Calculated properties

SrMg6Ni6 in #71 / r2SCAN / unscreened plasma energy of free electrons 3.82 eV / least unscreened plasma energy over polarisations 3.28 eV / lowest plasmon 11.20 eV / plasmonic quality −ε1/ε2 at 633 nm 0.56 / sunlight absorbed by an opaque piece 36 % / daylight through a 10 nm film 34 %